{"compound": "heavily O-doped GaAlAs2 (P-4m2) with 1.56% substitution on the As sublattice (3.4×10²⁰ cm⁻³)", "system": "ordered alloy, periodic array of neutral dopants, at the undoped r2SCAN lattice, site symmetry mm2", "method": "r²SCAN", "remark": "not checked against measurements; another form is close in energy, and other methods may prefer it", "mean nearest-neighbor distance of O [Å]": 2.415, "shortest nearest-neighbor distance of O [Å]": 1.749, "longest nearest-neighbor distance of O [Å]": 3.082, "displacement of O from the lattice site [Å]": 0.79, "magnetic moment per dopant [μB]": 0.97, "mean nearest-neighbor distance of the replaced atom in the undoped host [Å]": 2.457}